Calculated properties

Formula  Symmetry  Case  Method  Electron work function [eV]
(1 0 5) V3TaC surface  Pnma, #62  -  DFT-PBEsol  4.43
(1 1 0) CoFe4 surface  I4/mmm, #139  -  DFT-r2SCAN  4.92
(11-20) Al3Pt2La surface  P6/mmm, #191  -  DFT-r2SCAN  3.92
Nb3V  Cmcm  (110) surface  DFT-r2SCAN  3.70
(0 0 1) TaSr2O4 surface  I4/mmm, #139  -  DFT-r2SCAN  2.60
(2 0 -1) Hf5O2 surface  C2/c, #15  -  DFT-r2SCAN  4.27
(2 1 1) Pd5Co4 surface  I4/mmm, #139  -  DFT-r2SCAN  4.54
Ti2W  P-3m1  (21-30) surface  DFT-r2SCAN  4.12